First-principles data

- Fe9Hf2Ge4Si2(01-12) surface [R-3m]: r2SCAN γ_surf 1.7 J/m2
- Sr2HI2 [P-4m2], (001) surface: r2SCAN+rVV10 γ_surf 0.2 J/m2
- LiSbBr4(101) surface [P2/m]: r2SCAN+rVV10 γ_surf 0.2 J/m2
- tricobalt tetraselenide(100) surface [C2/c]: r2SCAN γ_surf 0.4 J/m2
- ScPd2Ga [Fm-3m], (331) surface: r2SCAN γ_surf 1.5 J/m2
- AlAsO4 [I-4], (100) surface: r2SCAN+rVV10 γ_surf 1.1 J/m2
- Bi2Sb2Te3(10-17) surface [R-3m]: r2SCAN+rVV10 γ_surf 0.4 J/m2
- zirconium osmium aluminum silicide Zr3Os3AlSi2 [P-62m], (11-20) facet: r2SCAN γ_surf 2.6 J/m2